Simulation summary

## ordered Cd0.25Zn0.75Te [No. 25]
r2SCAN meta-GGA results
formation energy from the elements: -0.6 eV per atom

## intermetallic Mg2ZrPt3 [No. 123]
DFT (PBEsol) results
remark: without LO-TO splitting
top zone-centre optical mode: 318 1/cm